We ran DFT (LDA) on a two-dimensional (2D) nanosheet of SnSSe (at the lattice parameters of WSSe) (remark: doubtful) and found that its electron work function is 5.6 eV.
We ran DFT (LDA) on a two-dimensional (2D) nanosheet of PbGeCTe (remark: doubtful) and found that its electron work function is 3.6 eV.